First-principles data

Crystal  Symmetry  Case  Functional  Remark  Result  experimental value
MnCo₂Al  Fm3̄m  +1.6% (001) biaxial strain, out-of-plane dimension fixed  HSE  -  net spin moment 1.9 μB per atom  unstrained MnCo2Al (Fm-3m): saturation moment per atom = 1.01 μB (bulk)
V3Ni  Pm-3n  -  GGA-PBEsol  -  bulk resistivity at room temperature 112 μΩ cm  -
Y2O2ClI  P4mm  -  r²SCAN  -  E_f -3.3 eV/atom  -
Ta₃Mo₃Al₂C₄  P3m1  -  GGA-PBEsol  -  lowest zone-centre optic mode frequency (negative when imaginary) 52.45 cm⁻¹  -
YCuS₂  P2/m  -  r2SCAN+D3(BJ)  doubtful: it includes the strain energy of another functional's geometry  E_f -1.7 eV/atom  -
NaCd₂AlSe₃S  Cm  -  r2SCAN+rVV10  -  E_f -1.0 eV/atom  -
ErCoZn  Imma  -  PET-OMat-S (machine-learned potential)  without LO-TO splitting  highest-frequency Γ mode without LO–TO splitting 254 cm⁻¹  -
Ta₃Mo₅  P4mm  -  EAM (force field)  -  C44 102.7 GPa; Poisson's ratio ν_H in the Hill approximation 0.315; polycrystalline longitudinal sound velocity 5.272 km s⁻¹; polycrystalline transverse sound velocity 2.739 km s⁻¹; Debye characteristic temperature from elastic data 359.2 K  -
Heusler MnCo2Ti  Fm-3m  on the lattice of MnCo2Sn  r²SCAN  doubtful  lowest zone-centre optic mode frequency (negative when imaginary) 209.6 cm⁻¹  -
MgAuZn₂Se₄  I4̄2m  -  PET-OMAD-S (machine-learned potential)  doubtful: the cell is unstable against strain in DFT  C44 23.47 GPa; Poisson's ratio ν_H in the Hill approximation 0.384; polycrystalline longitudinal sound velocity 3.680 km s⁻¹; polycrystalline transverse sound velocity 1.597 km s⁻¹; Debye characteristic temperature from elastic data 186.8 K  -
PbMoF6  R-3m  on the lattice of BaMoF6  PET-OMat-S (machine-learned potential)  without LO-TO splitting  highest-frequency Γ mode without LO–TO splitting 537 cm⁻¹  -
seleninyl fluoride (SeOF₂)  P1  under 1 GPa pressure  HSE06+D3(BJ)  without LO-TO splitting  highest-frequency Γ mode without LO–TO splitting 1038 cm⁻¹  -
Al₂In₂SnO₈  C2/m  -  r²SCAN  -  E_f -2.4 eV/atom  -
LaYP₂  P4/mmm  -  WC  -  density of states within about 0.2 eV of the Fermi energy 0.110 states/eV per atom  -
ZnVN₂  R3̄m  -  PBEsol+DMFT  -  largest screened d-shell local moment in the paramagnetic phase 0.373 Bohr magnetons; maximum equal-time d-shell moment 1.668 Bohr magnetons; quasiparticle mass enhancement factor m*/m_b 1.434  -
Sr2CaCu  P4mm  -  SevenNet-0 (machine-learned potential)  -  G_H 8.55 GPa; Hill-averaged Young's modulus 22.58 GPa; C11 38.27 GPa; C12 8.60 GPa; C13 14.21 GPa; C33 38.63 GPa  -